DFT results

hybrid DFT (HSE06) gives LiAg3ZrSe4 (P-43m) a m_e* of 0.33 m_e.

GLLB-SC gives CaZn2S2Te (#156) a m_e* of 0.21 m_e.

hybrid DFT (HSE06) gives Na3MnH6 (#148) a m_e* of 0.63 m_e.

TASK predicts that BaBi2S2O4 (#5) has a m_e* of 0.49 m_e.

GAM predicts that TiSiO4 (P63mc) has a m_e* of 3.10 m_e.

r2SCAN+D3(BJ) predicts that Ca2Al2S2Se3 (P-3m1) has a m_e* of 0.24 m_e.

rSCAN gives Sr2SH2 (#164) a m_e* of 0.60 m_e.

DFT (PBEsol) predicts that Pb2In2O5 (#123) (remark: doubtful) has a m_e* of 0.31 m_e.